First-principles data

An O atom (bonded to 1 Ga and 3 Zn; 2.79 Å from the defect) at an O vacancy with one H 2.9 Å away (charge -1; as H on metal; the missing O was bonded to 4 Zn; the metals nearest to the vacant site are Zn at 1.1 Å, Zn at 1.6 Å, Zn at 2.2 Å, Zn at 3.2 Å and Zn at 3.3 Å) in amorphous InGaZnO_x (In/Ga/Zn molar ratio 1/1/4) was studied in LAK on r2SCAN geometries (remark: such values missed their lab check; a learned potential made the glass; metals trap two of the electrons, and in HSE06 such forms are almost never as stable as charge +1; includes a lasting rearrangement of the glass), where its ¹⁷O NMR quadrupolar coupling parameter C_Q equals -0.91 MHz.

Within LAK on r2SCAN geometries, an O atom (bonded to 3 In; to 4 In without the defect; 3.82 Å from the defect) at interstitial H (charge -1; as a hydroxyl; nearest metals In at 2.6 Å, In at 2.8 Å, In at 2.8 Å, In at 2.8 Å and In at 2.8 Å) in amorphous ternary oxide containing indium and zinc in a mole ratio of 5 to 1 (remark: such values missed their lab check; a learned potential made the glass; it may ionize in a larger cell; metals trap two of the electrons, and in HSE06 such forms are almost never as stable as charge +1; includes a lasting rearrangement of the glass) is found to have a ¹⁷O NMR quadrupolar coupling parameter C_Q of 4.67 MHz.

Within r2SCAN, an O atom (bonded to 2 Ga and 1 Zn; 3.09 Å from the defect) at an O vacancy holding one H (charge +1; as H on metal; the missing O was bonded to 2 Ga and 1 Zn; nearest metals Ga at 1.7 Å, Zn at 2.0 Å, Ga at 2.5 Å, Zn at 2.9 Å and Ga at 3.1 Å) in amorphous ternary oxide containing gallium and zinc in a mole ratio of 2 to 1 (remark: such values missed their lab check; a learned potential made the glass; includes a lasting rearrangement of the glass) is found to have a ¹⁷O NMR quadrupolar coupling parameter C_Q of 5.37 MHz and a η (EFG) of 0.71.

An O atom (bonded to 1 In and 2 Ga; 3.00 Å from the defect) at an O vacancy (charge +2; the missing O was bonded to 1 In and 2 Ga; nearest metals Ga at 2.2 Å, In at 2.3 Å, Ga at 2.7 Å, Ga at 2.9 Å and Ga at 3.3 Å) in amorphous ternary oxide containing indium and gallium in a mole ratio of 1 to 5 was studied in HSE06 on r2SCAN geometries (remark: such values missed their lab check; a learned potential made the glass), where its ¹⁷O NMR quadrupolar coupling parameter C_Q equals 6.12 MHz.

Within HSE06 on r2SCAN geometries, an O atom (bonded to 2 In, 1 Ga and 1 Zn; 3.56 Å from the defect) at an O vacancy (charge +2; the missing O was bonded to 4 In; nearest metals In at 2.3 Å, In at 2.4 Å, In at 2.5 Å, In at 2.6 Å and Ga at 3.5 Å) in amorphous InGaZnO_x (In/Ga/Zn molar ratio 3/1/2) (remark: such values missed their lab check; a learned potential made the glass) is found to have a ¹⁷O NMR quadrupolar coupling parameter C_Q of 2.94 MHz.

An O atom (bonded to 4 Zn; 1.59 Å from the defect) at interstitial H (charge -1; as a hydroxyl; nearest metals Zn at 2.2 Å, Zn at 2.4 Å, Zn at 2.5 Å, Zn at 2.5 Å and Zn at 2.6 Å) in amorphous In-Zn oxide (In:Zn = 1:3) was studied in r2SCAN (remark: such values missed their lab check; a learned potential made the glass; it may ionize in a larger cell; metals trap two of the electrons, and in HSE06 such forms are almost never as stable as charge +1), where its ¹⁷O NMR quadrupolar coupling parameter C_Q equals -1.26 MHz and its η (EFG) equals 0.64.

An O atom (bonded to 3 In and 1 Ga; 2.88 Å from the defect) at an O vacancy (charge 0; the missing O was bonded to 3 In and 1 Ga; nearest metals Ga at 1.5 Å, In at 2.2 Å, In at 2.2 Å, In at 2.8 Å and In at 3.6 Å) in amorphous In-Ga-Zn oxide (In:Ga:Zn = 10:1:1) was studied in LAK on r2SCAN geometries (remark: such values missed their lab check; a learned potential made the glass; the structure isn't a minimum in HSE06; includes a lasting rearrangement of the glass), where its ¹⁷O NMR quadrupolar coupling parameter C_Q equals -2.22 MHz.

An O atom (neighbours Ga at 1.77 Å (which has 4 O), Ga at 1.83 Å (4 O), Ga at 2.19 Å (6 O); 3.29 Å from the defect) at an O vacancy holding one H (charge +1; as H on metal; the missing O was bonded to 3 Ga; nearest metals Ga at 1.7 Å, Ga at 1.9 Å, Ga at 2.8 Å, Ga at 2.9 Å and Ga at 3.2 Å) in amorphous Ga2O3 was studied in r2SCAN (remark: such values missed their lab check; a learned potential made the glass), where its ¹⁷O NMR quadrupolar coupling parameter C_Q equals 5.32 MHz and its η (EFG) equals 0.79.

An O atom (bonded to 1 In, 2 Ga and 1 Zn; 2.82 Å from the defect) at interstitial H (charge -1; as H on metal; nearest metals Zn at 1.6 Å, Zn at 1.8 Å, Zn at 2.9 Å, In at 3.3 Å and Ga at 3.5 Å) in amorphous InGaZnO_x (In/Ga/Zn molar ratio 1/2/1) was studied in HSE06 on r2SCAN geometries (remark: such values missed their lab check; a learned potential made the glass; usually not the lowest form at this charge; includes a lasting rearrangement of the glass), where its ¹⁷O NMR quadrupolar coupling parameter C_Q equals 3.10 MHz.

Within HSE06 on r2SCAN geometries, an O atom (bonded to 4 In at 2.09 to 2.35 Å) (the lower in coupling of 2 such) in amorphous ternary oxide containing indium and zinc in a mole ratio of 2 to 1 (quenched sample no. 7, free of defects) (remark: such values missed their lab check; a learned potential made the glass) is found to have a ¹⁷O NMR quadrupolar coupling parameter C_Q of -2.53 MHz.

An O atom (bonded to 1 In and 2 Ga; 3.97 Å from the defect) at interstitial H (charge -1; as H on metal; nearest metals In at 1.8 Å, In at 2.0 Å, Zn at 2.4 Å, Zn at 2.7 Å and In at 3.2 Å) in amorphous In-Ga-Zn oxide (In:Ga:Zn = 2:1:2) was studied in HSE06 on r2SCAN geometries (remark: such values missed their lab check; a learned potential made the glass; usually not the lowest form at this charge), where its ¹⁷O NMR quadrupolar coupling parameter C_Q equals 5.23 MHz.

Within r2SCAN, an O atom (bonded to 2 In, 1 Ga and 1 Zn; 3.76 Å from the defect) at an O vacancy with one H 2.1 Å away (charge -1; as H on metal; the missing O was bonded to 1 Ga and 3 Zn; the metals nearest to the vacant site are Ga at 1.7 Å, Zn at 1.8 Å, Zn at 2.0 Å, Zn at 2.6 Å and Zn at 2.7 Å) in amorphous InGaZnO4 (cooled at 270 K/ps) (remark: such values missed their lab check; a learned potential made the glass; it may ionize in a larger cell; metals trap two of the electrons, and in HSE06 such forms are almost never as stable as charge +1; includes a lasting rearrangement of the glass) is found to have a ¹⁷O NMR quadrupolar coupling parameter C_Q of 2.21 MHz and a η (EFG) of 0.61.

Within LAK on r2SCAN geometries, an O atom (bonded to 1 In, 1 Ga and 1 Zn; to 2 In, 1 Ga and 1 Zn without the defect; 2.71 Å from the defect) at interstitial H (charge -1; as a hydroxyl; nearest metals Ga at 2.5 Å, Ga at 2.5 Å, In at 2.6 Å, In at 2.7 Å and In at 2.8 Å) in amorphous InGaZnO_x (In/Ga/Zn molar ratio 4/1/1) (remark: such values missed their lab check; a learned potential made the glass; the structure isn't a minimum in HSE06; metals trap two of the electrons, and in HSE06 such forms are almost never as stable as charge +1) is found to have a ¹⁷O NMR quadrupolar coupling parameter C_Q of 3.44 MHz.

Within r2SCAN, an O atom (bonded to 4 In; 3.71 Å from the defect) at an O vacancy with one H 3.2 Å away (charge -1; as H on metal; the missing O was bonded to 1 In, 1 Ga and 1 Zn; the metals nearest to the vacant site are In at 1.7 Å, In at 2.0 Å, In at 2.3 Å, Zn at 2.3 Å and Zn at 3.7 Å) in amorphous InGaZnO_x (In/Ga/Zn molar ratio 5/1/6) (remark: such values missed their lab check; a learned potential made the glass; the structure isn't a minimum in HSE06; metals trap two of the electrons, and in HSE06 such forms are almost never as stable as charge +1) is found to have a ¹⁷O NMR quadrupolar coupling parameter C_Q of -2.47 MHz and a η (EFG) of 0.30.

An O atom (bonded to 1 In, 1 Ga and 1 Zn; 3.21 Å from the defect) at an O vacancy holding two H (charge +2; as one H on metal and a hydroxyl; the missing O was bonded to 2 In and 2 Ga; nearest metals Ga at 1.7 Å, In at 2.3 Å, In at 2.4 Å, Ga at 2.6 Å and In at 3.5 Å) in amorphous InGaZnO_x (In/Ga/Zn molar ratio 3/2/1) was studied in r2SCAN (remark: such values missed their lab check; a learned potential made the glass), where its ¹⁷O NMR quadrupolar coupling parameter C_Q equals 4.35 MHz and its η (EFG) equals 0.87.

An O atom (bonded to 2 In and 1 Ga; 2.99 Å from the defect) at an O vacancy holding one H (charge +1; as H on metal; the missing O was bonded to 2 In and 2 Ga; nearest metals Ga at 2.0 Å, In at 2.0 Å, In at 2.2 Å, Ga at 2.5 Å and Ga at 3.7 Å) in amorphous ternary oxide containing indium and gallium in a mole ratio of 2 to 1 was studied in LAK on r2SCAN geometries (remark: such values missed their lab check; a learned potential made the glass), where its ¹⁷O NMR quadrupolar coupling parameter C_Q equals 4.99 MHz.

An O atom (bonded to 3 In and 1 Zn; to 2 In and 1 Zn without the defect; 2.90 Å from the defect) at interstitial H (charge -1; as H on metal; nearest metals In at 1.8 Å, In at 2.7 Å, Zn at 2.8 Å, Zn at 2.9 Å and Zn at 3.5 Å) in amorphous InGaZnO_x (In/Ga/Zn molar ratio 2/1/1) was studied in LAK on r2SCAN geometries (remark: such values missed their lab check; a learned potential made the glass; usually not the lowest form at this charge), where its ¹⁷O NMR quadrupolar coupling parameter C_Q equals 3.64 MHz.

Within r2SCAN, an O atom (bonded to 1 In and 2 Ga; 3.92 Å from the defect) at an O vacancy (charge +2; the missing O was bonded to 1 In and 2 Ga; nearest metals Ga at 1.7 Å, Ga at 1.8 Å, In at 2.1 Å, Ga at 2.9 Å and Ga at 3.2 Å) in amorphous In-Ga oxide (In:Ga = 1:1) (remark: such values missed their lab check; a learned potential made the glass; includes a lasting rearrangement of the glass) is found to have a ¹⁷O NMR quadrupolar coupling parameter C_Q of 5.49 MHz and a η (EFG) of 0.38.

An O atom (bonded to 1 In and 2 Ga at 1.85 to 2.14 Å) in amorphous InGaZnO_x (In/Ga/Zn molar ratio 2/3/1) (quenched sample no. 7, free of defects) was studied in HSE06 on r2SCAN geometries (remark: such values missed their lab check; a learned potential made the glass), where its ¹⁷O NMR quadrupolar coupling parameter C_Q equals 5.71 MHz.

An O atom (bonded to 2 Ga and 1 Zn at 1.84 to 1.97 Å) (the higher in coupling of 2 such) in amorphous Ga-Zn oxide (Ga:Zn = 1:1) (defect-free, quenched sample 3) was studied in r2SCAN (remark: such values missed their lab check; a learned potential made the glass), where its ¹⁷O NMR quadrupolar coupling parameter C_Q equals 5.99 MHz and its η (EFG) equals 0.24.

An O atom (bonded to 2 Ga and 1 Zn; 3.32 Å from the defect) at an O vacancy (charge +2; the missing O was bonded to 3 Ga; nearest metals Ga at 1.8 Å, Ga at 2.4 Å, Ga at 2.6 Å, Ga at 2.9 Å and Ga at 3.3 Å) in amorphous Ga-Zn oxide (Ga:Zn = 5:1) was studied in r2SCAN (remark: such values missed their lab check; a learned potential made the glass; includes a lasting rearrangement of the glass), where its ¹⁷O NMR quadrupolar coupling parameter C_Q equals 4.54 MHz and its η (EFG) equals 0.77.

An O atom (bonded to 1 Ga and 3 Zn; to 1 Ga and 2 Zn without the defect; 2.66 Å from the defect) at an O vacancy holding two H (charge +2; as one H on metal and a hydroxyl; the missing O was bonded to 1 In, 1 Ga and 1 Zn; nearest metals Ga at 2.1 Å, Zn at 2.2 Å, In at 2.7 Å, Ga at 2.8 Å and Zn at 3.1 Å) in amorphous In-Ga-Zn oxide (In:Ga:Zn = 1:4:1) was studied in r2SCAN (remark: such values missed their lab check; a learned potential made the glass), where its ¹⁷O NMR quadrupolar coupling parameter C_Q equals -2.71 MHz and its η (EFG) equals 0.52.

An O atom (bonded to 1 In and 3 Zn; 3.13 Å from the defect) at an O vacancy (charge 0; the missing O was bonded to 4 In; nearest metals In at 1.4 Å, In at 2.0 Å, In at 2.4 Å, In at 2.5 Å and Zn at 3.3 Å) in amorphous In-Zn oxide (In:Zn = 1:1) was studied in LAK on r2SCAN geometries (remark: such values missed their lab check; a learned potential made the glass), where its ¹⁷O NMR quadrupolar coupling parameter C_Q equals -1.43 MHz.

An O atom (bonded to 1 In, 2 Ga and 1 Zn; 3.20 Å from the defect) at an O vacancy holding one H (charge -1; as H on metal; the missing O was bonded to 2 Ga and 2 Zn; nearest metals Zn at 1.8 Å, Zn at 2.2 Å, Ga at 2.7 Å, Ga at 3.1 Å and Ga at 3.4 Å) in amorphous InGaZnO_x (In/Ga/Zn molar ratio 1/3/6) was studied in HSE06 on r2SCAN geometries (remark: such values missed their lab check; a learned potential made the glass; it may ionize in a larger cell; metals trap two of the electrons, and in HSE06 such forms are almost never as stable as charge +1), where its ¹⁷O NMR quadrupolar coupling parameter C_Q equals -2.35 MHz.

An O atom (bonded to 2 In and 1 Ga; 3.33 Å from the defect) at interstitial H (charge -1; as H on metal; nearest metals Ga at 1.7 Å, In at 2.3 Å, Ga at 2.9 Å, Ga at 3.2 Å and In at 3.3 Å) in amorphous ternary oxide containing indium and gallium in a mole ratio of 3 to 1 was studied in LAK on r2SCAN geometries (remark: such values missed their lab check; a learned potential made the glass; usually not the lowest form at this charge), where its ¹⁷O NMR quadrupolar coupling parameter C_Q equals 4.03 MHz.

Within HSE06 on r2SCAN geometries, an O atom (bonded to 4 Zn; 3.10 Å from the defect) at an O vacancy holding one H (charge +1; as H on metal; the missing O was bonded to 4 Zn; nearest metals Zn at 1.9 Å, Zn at 1.9 Å, Zn at 2.0 Å, Zn at 2.5 Å and Zn at 3.5 Å) in amorphous ternary oxide containing indium and zinc in a mole ratio of 1 to 2 (remark: such values missed their lab check; a learned potential made the glass; the sign means little, as η is near 1) is found to have a ¹⁷O NMR quadrupolar coupling parameter C_Q of 2.08 MHz.

Within HSE06 on r2SCAN geometries, an O atom (bonded to 2 In and 2 Zn; 3.40 Å from the defect) at an O vacancy (charge 0; the missing O was bonded to 4 Zn; nearest metals Zn at 1.6 Å, Zn at 1.7 Å, Zn at 1.8 Å, Zn at 2.0 Å and Zn at 3.4 Å) in amorphous ternary oxide containing indium and zinc in a mole ratio of 1 to 5 (remark: such values missed their lab check; a learned potential made the glass) is found to have a ¹⁷O NMR quadrupolar coupling parameter C_Q of 2.08 MHz.

An O atom (bonded to 1 Ga and 2 Zn; 3.63 Å from the defect) at an O vacancy holding one H (charge +1; as H on metal; the missing O was bonded to 1 Ga and 3 Zn; nearest metals Ga at 1.7 Å, Zn at 2.0 Å, Zn at 2.3 Å, Zn at 2.4 Å and Zn at 3.4 Å) in amorphous Ga-Zn oxide (Ga:Zn = 1:5) was studied in LAK on r2SCAN geometries (remark: such values missed their lab check; a learned potential made the glass), where its ¹⁷O NMR quadrupolar coupling parameter C_Q equals 4.71 MHz.

An O atom (bonded to 4 In; 2.49 Å from the defect) at two interstitial H from a split H2 (charge 0; as one H on metal and a hydroxyl; the metals nearest to either H are In at 1.9 Å, In at 2.1 Å, In at 2.6 Å, In at 2.6 Å and In at 3.1 Å) in amorphous-phase In2O3 was studied in LAK on r2SCAN geometries (remark: such values missed their lab check; a learned potential made the glass; includes a lasting rearrangement of the glass), where its ¹⁷O NMR quadrupolar coupling parameter C_Q equals -0.90 MHz.

Within HSE06 on r2SCAN geometries, an O atom (bonded to 2 Ga and 2 Zn at 1.87 to 2.26 Å) in amorphous InGaZnO_x (In/Ga/Zn molar ratio 1/3/2) (quenched sample no. 6, free of defects) (remark: such values missed their lab check; a learned potential made the glass) is found to have a ¹⁷O NMR quadrupolar coupling parameter C_Q of 3.20 MHz.